RPBE on r2SCAN geometries gives an Ag-on-Si substitution (Ag_Si) in cubic Mo3Si in #223 (rich limits set by the pure elements or spontaneous vacancies, ignoring other compounds) (remark: not checked against measurements) a solution energy of Ag under Mo-rich conditions, relative to bulk Ag of 1.47 eV and a solution energy of Ag under Si-rich conditions, relative to bulk Ag of 2.69 eV.
DFT (r2SCAN) gives Co at the Ir Σ3 (112)[1-10] symmetric tilt GB (fcc) (substituting for Ir 3.7 Å from the boundary plane, one solute atom per 0.72 nm²) (remark: this method missed its lab check) a segregation energy relative to a substitutional site in bulk Ir (negative = favorable segregation) of -0.10 eV.